Computed values

amorphous Si-O-C network in which 9% of the atoms are C and none are H (model stoichiometry Si42C10O64), reaction Si-O + H2O → Si-OH + H-O of one molecule with one Si-O bond, search over bonds of this kind, lowest result by rev-vdW-DF2 on r2SCAN+rVV10 geometries (remark: barely checked against measurements; the glass is a bond-switching model; probably about 0.2 eV too low, to judge by coupled cluster on molecules) → transition-state energy (relative to the free gas and the empty glass) -0.04 eV
W(110) (clean surface), reaction MoCp2H2 → C10H11Mo* + H* (by C-H scission; MoCp2H2 = bis(cyclopentadienyl)dihydridomolybdenum) at a full inhibitor layer of acetic acid (bound by AcOH → C2H3O2* + ½ H2; 7.4 per nm²), less one molecule per cell,, lateral cell area: 1.48 nm² by rev-vdW-DF2//r2SCAN+rVV10 (remark: not checked against measurements; a higher saddle may lie on the way) → transition-state energy (relative to the separated reactants) 3.15 eV, activation barrier (from the adsorbed state) 3.52 eV
Ru(0001) (clean surface), reaction Hf(NMe2)4 → C8H23HfN4* + H* (by C-H scission; Hf(NMe2)4 = tetrakis(dimethylamido)hafnium) at a full inhibitor layer of diethyl sulfide (bound by Et2S → C2H5S* + C2H5*; 2.5 per nm²), less one molecule per cell,, lateral cell area: 1.57 nm² by optB88-vdW//r2SCAN+rVV10 (remark: not checked against measurements; the inhibitors move aside, over an unknown barrier) → transition-state energy (relative to the separated reactants) -0.58 eV, activation barrier (from the adsorbed state) 0.78 eV, shift of the transition-state energy by the inhibitor (inhibited less uninhibited surface, each at its best site) 2.15 eV
Mo(110) (clean surface), reaction [C4H9S]* + Ru(EtCp)2 → EtCp* + [C4H9S]Ru(EtCp) (Ru(EtCp)2 = bis(ethylcyclopentadienyl)ruthenium) at a full inhibitor layer of butanethiol (bound by BuSH → C4H9S* + ½ H2; 5.9 per nm²), lateral cell area: 1.54 nm² by r2SCAN+rVV10 (remark: not checked against measurements; a structure isn't fully relaxed; an inhibitor lifts off the surface, over an unknown barrier; from a constrained structure, not a true saddle) → transition-state energy (relative to the separated reactants) 8.75 eV, activation barrier (from the adsorbed state) 9.27 eV
Cu(111) (clean surface), reaction Hf(NMe2)4 → Hf(NMe2)3* + NMe2* (Hf(NMe2)4 = tetrakis(dimethylamido)hafnium) at a full inhibitor layer of 1,3-dimethylimidazol-2-ylidene (bound by IMe → C5H7N2* + ½ H2; 3.4 per nm²), lateral cell area: 1.48 nm² by optB88-vdW//r2SCAN+rVV10 (remark: not checked against measurements; from a constrained structure, not a true saddle; the inhibitors move aside, over an unknown barrier) → transition-state energy (relative to the separated reactants) 2.88 eV, activation barrier (from the adsorbed state) 3.82 eV
amorphous TiO2 film surface with an areal OH density of 4.1/nm², reaction O-[C6H11]* + Hf(NMe2)4 → O-Hf(NMe2)3* + [C6H11]NMe2 (Hf(NMe2)4 = tetrakis(dimethylamido)hafnium) at a full inhibitor layer of 3-hexyne (bound by hexyne + H* → C6H11*; 2.7 per nm²), less one molecule per cell,, lateral cell area: 1.46 nm² by optB88-vdW//r2SCAN+rVV10 (remark: not checked against measurements; one patch of a glass that a learned potential made) → transition-state energy (relative to the separated reactants) -0.58 eV, activation barrier (from the adsorbed state) 0.55 eV, reaction energy (from the separated reactants to the adsorbed products) -2.39 eV, reaction energy (from the separated reactants to the separated products) -1.43 eV
amorphous SiO2 film surface with an areal OH density of 4.1/nm², reaction O-[C3H9Si]* + MoO2Cl2 → O-MoO2Cl* + [C3H9Si]Cl at a full inhibitor layer of hexamethyldisilazane (bound by SiMe3(NHSiMe3) + H* → SiC3H9* + SiC3H11N; 2.8 per nm²), less one molecule per cell,, lateral cell area: 1.45 nm² by ωB97M-V//r2SCAN+rVV10 (remark: not checked against measurements; one patch of a glass that a learned potential made; the slab has a lower form) → transition-state energy (relative to the separated reactants) 0.82 eV, activation barrier (from the adsorbed state) 1.38 eV, reaction energy (from the separated reactants to the adsorbed products) -0.49 eV, reaction energy (from the separated reactants to the separated products) 0.24 eV
amorphous Si3N4 with 4.3 NH2 and 4.3 NH per nm², reaction [C6H4N3]* + HfCl4 → Cl* + [C6H4N3]HfCl3 at a full inhibitor layer of benzotriazole (bound by benzotriazole + NH2* → C6H4N3* + NH3; 3.4 per nm²), 1.16 nm² cell by optB88-vdW//r2SCAN+rVV10 (remark: not checked against measurements; its edge-sharing tetrahedra may be unusually reactive; one patch of a glass that a learned potential made; the slab has a lower form) → transition-state energy (relative to the separated reactants) 1.14 eV, activation barrier (from the adsorbed state) 1.89 eV, reaction energy (from the separated reactants to the adsorbed products) -0.32 eV, reaction energy (from the separated reactants to the separated products) 0.42 eV
bare TiSi2(001) in the C54 phase, reaction [C4H12NSi]* + Hf(NMe2)4 → NMe2* + [C4H12NSi]Hf(NMe2)3* (Hf(NMe2)4 = tetrakis(dimethylamido)hafnium) at a full inhibitor layer of bis(dimethylamino)dimethylsilane (bound by SiMe2(NMe2)2 → SiC4H12N* + C2H6N*; 1.3 per nm²), lateral cell area: 1.57 nm² by r2SCAN+rVV10 (remark: not checked against measurements; from a constrained structure, not a true saddle; other bonds change too; the slab has a lower form) → transition-state energy (relative to the separated reactants) 2.84 eV, activation barrier (from the adsorbed state) 3.53 eV
amorphous Al2O3 with 7.2 OH per nm², reaction GeH4 → GeH3* + H*, 1.11 nm² cell by optB88-vdW//r2SCAN+rVV10 (remark: r2SCAN+rVV10 missed its lab check on barriers; one patch of a glass that a learned potential made; the slab has a lower form) → transition-state energy (relative to the separated reactants) 0.92 eV
OH-covered Cu2O(100) (5.6 bridging OH per nm²), a model for native Cu oxide, reaction O-H* + Hf(NMe2)4 → O-Hf(NMe2)3* + HNMe2 (Hf(NMe2)4 = tetrakis(dimethylamido)hafnium) at a full inhibitor layer of aniline (bound by aniline + OH* → C6H6N* + H2O; 4.2 per nm²), less one molecule per cell,, lateral cell area: 1.43 nm² by HSE06-D3(BJ)//r2SCAN+rVV10 (remark: not checked against measurements) → transition-state energy (relative to the separated reactants) 0.64 eV, activation barrier (from the adsorbed state) 1.65 eV, reaction energy (from the separated reactants to the adsorbed products) 0.16 eV, reaction energy (from the separated reactants to the separated products) -0.44 eV
amorphous Ta2O5 film surface with an areal OH density of 4.7/nm², reaction O-H* + Hf(NMe2)4 → O-Hf(NMe2)3* + HNMe2 (Hf(NMe2)4 = tetrakis(dimethylamido)hafnium) at a full inhibitor layer of (dimethylamino)trimethylsilane (bound by SiMe3(NMe2) + H* → SiC3H9* + C2H7N; 3.9 per nm²), less one molecule per cell,, lateral cell area: 1.27 nm² by ωB97M-V//r2SCAN+rVV10 (remark: not checked against measurements; an unconfirmed saddle; one patch of a glass that a learned potential made; the slab has a lower form) → transition-state energy (relative to the separated reactants) -0.59 eV, activation barrier (from the adsorbed state) 0.08 eV
disordered RuO2 layer on Ru(0001), with 3.8 OH per nm² (a model of ruthenium's native oxide), reaction Ru(tmm)(CO)3 → Ru(tmm)(CO)2* + CO (Ru(tmm)(CO)3 = tricarbonyl(trimethylenemethane)ruthenium) at a full inhibitor layer of butanethiol (bound by BuSH + OH* → C4H9S* + H2O; 3.8 per nm²), less one molecule per cell,, lateral cell area: 1.57 nm² by optB88-vdW//r2SCAN+rVV10 (remark: not checked against measurements; a spectator ligand has slipped on or left its metal; an unconfirmed saddle; its electronic state is in doubt; one patch of a glass that a learned potential made; the reference layer relaxed to a lower form) → transition-state energy (relative to the separated reactants) 1.88 eV, activation barrier (from the adsorbed state) 2.61 eV, shift of the transition-state energy by the inhibitor (inhibited less uninhibited surface, each at its best site) 1.59 eV
silicon-rich hydrogenated amorphous silicon nitride (SiN:H) with 13% H (modelled as Si52N56H16), reaction Si-N + HF → Si-F + H-N of one molecule with one Si-N bond, at one 1.79 Å bond picked for a low product, with the attacked Si bonded to 3 N and 1 Si, and the leaving N to 3 Si at angles of 111° and 128° to the bond by rev-vdW-DF2 on r2SCAN+rVV10 geometries (remark: barely checked against measurements; the glass is a bond-switching model; probably about 0.2 eV too low, to judge by coupled cluster on molecules; the highest of 2 saddles) → transition-state energy (relative to the free gas and the empty glass) 0.14 eV, activation barrier (from the molecule's lowest state beside the bond) 0.35 eV
organosilicate glass (SiCOH) with CH2 as a quarter of its bridges (modelled as Si32C16O48H32), reaction Si-O + HF → Si-F + H-O of one molecule with one Si-O bond, at one 1.63 Å bond picked as typical, with the attacked Si bonded to 4 O, and the leaving O to 2 Si at an angle of 128° to the bond by rev-vdW-DF2 on r2SCAN+rVV10 geometries (remark: barely checked against measurements; the glass is a bond-switching model; probably about 0.2 eV too low, to judge by coupled cluster on molecules) → transition-state energy (relative to the free gas and the empty glass) 1.10 eV, activation barrier (from the molecule's lowest state beside the bond) 1.45 eV
hydroxylated monoclinic ZrO2(-111), with 4.5 bridging OH per nm², reaction [C4H8O]H* + Ru(EtCp)2 → [C4H8O]Ru(EtCp)* + EtCpH (Ru(EtCp)2 = bis(ethylcyclopentadienyl)ruthenium) at a full inhibitor layer of butanal (bound by butanal + H* → C4H9O*; 3.0 per nm²), less one molecule per cell,, 1.33 nm² cell by r2SCAN+rVV10 (remark: not checked against measurements; an unconfirmed saddle) → transition-state energy (relative to the separated reactants) 1.61 eV, activation barrier (from the adsorbed state) 2.75 eV